DFT results

We ran r2SCAN on r2SCAN+rVV10 geometries on an O atom (in C4H13HfN2O; bonded to H and Hf; accepting 2 H bonds from O) of the adsorbed product of the step O-Hf(NMe2)3* + H2O → O-Hf(NMe2)2(OH)* + HNMe2 (earlier: Hf(NMe2)4 binds at O-H and loses NMe2 as HNMe2) on amorphous HfO2 with 6.7 OH groups/nm² (coverage 0.84 per nm²) (remark: one small patch, and a learned potential made the glass; the product may have lower forms) and found that its ground-state partial charge on O from Bader analysis is -1.31 e, its Bader charge on O in the core-hole state, including the charge of the hole is -0.88 e and its increase in the adsorbate's Bader electron population with the core hole (an overestimate of the charge transfer) is 0.19.
We ran r2SCAN on r2SCAN+rVV10 geometries on a surface O atom (bonded to 3 Al, and to Ga of the adsorbate; 0.1 Å below the adsorbate-free surface's top heavy atom; one of 3 alike) beside intact adsorbed GaCl3 on bare (0001) surface of α-Al2O3 (coverage 0.73 per nm²) and found that its ground-state partial charge on O from Bader analysis is -1.58 e and its Bader charge on O in the core-hole state, including the charge of the hole is -0.93 e.
When a surface O atom (bonded to 3 Zr, and to Al of the adsorbate; 0.9 Å below the adsorbate-free surface's top heavy atom) beside the adsorbed product of the step O-H* + AlMe2Cl → O-AlMeCl* + CH4 on hydroxylated monoclinic ZrO2(-111) surface (4.5 bridging OH/nm²) (coverage 0.75 per nm²) is calculated with r2SCAN on r2SCAN+rVV10 geometries (remark: the product may have lower forms), the ground-state partial charge on O from Bader analysis is -1.49 e and the Bader charge on O in the core-hole state, including the charge of the hole is -0.90 e.
We ran r2SCAN on r2SCAN+rVV10 geometries on an O atom (in Cl2HOV; bonded to H and V; accepting an H bond from O) of the adsorbed product of the step O-VCl3* + H2O + H2O → O-VCl2(OH)* + HCl + H2O (earlier: VCl4 binds at O-H and loses Cl as HCl) on α-cristobalite SiO2(101) surface with 4.9 single silanol groups per nm² (coverage 0.61 per nm²) (remark: the product may have lower forms) and found that its ground-state partial charge on O from Bader analysis is -1.16 e, its Bader charge on O in the core-hole state, including the charge of the hole is -0.75 e and its increase in the adsorbate's Bader electron population with the core hole (an overestimate of the charge transfer) is 0.22.
When a surface O atom (bonded to 3 La, and to Mo of the adsorbate; 0.3 Å above the adsorbate-free surface's top heavy atom) beside intact adsorbed MoO2Cl2 on clean hexagonal La2O3(0001) (coverage 0.83 per nm²) is calculated with r2SCAN on r2SCAN+rVV10 geometries (remark: a little less sure, as it converged slowly), the Bader charge on O in the core-hole state, including the charge of the hole is -0.79 e.
When the (W_Hf + V_Zr) complex in HfZrO4 (hafnium zirconium oxide) in Pc, monoclinic (polar orthorhombic phase, Hf and Zr in alternate (001) planes, charge 0) is calculated with DFT (r2SCAN), the Bader charge of one O atom 1.1 Å from the defect center is -0.99 e, the Bader charge of one O atom 2.0 Å from the defect center is -1.24 e, the Bader charge of one O atom 2.2 Å from the defect center is -0.62 e, the q_Bader(O) averaged over 2 atoms 2.7 Å from the defect center is -1.27 e, the Bader charge of one O atom 2.8 Å from the defect center (lower value of the 2 types at that distance) is -1.27 e and the net Bader charge of one oxygen atom located 2.8 Å from the center of the defect, for the higher-valued of 2 kinds of site there is -0.77 e.